Computed values

Y3Ag3SnS8 (R-3m) / r²SCAN / ab-plane effective electron mass 0.32 m₀ / m_e* along c 2.5 m₀
YMg5Ag2 (Immm) / r²SCAN / Y 4d projected DOS at the Fermi level (states/eV per Y atom) 1.31 / Ag 4d projected DOS at the Fermi level (states/eV per Ag atom) 0.035
Ba3MoN4 (Pbca) / r²SCAN / formation energy per atom -1.1 eV/atom
BaFe2Nb2(PO4)6 (P21/c) / r²SCAN+U / mass per unit volume 3.41 g/cm^3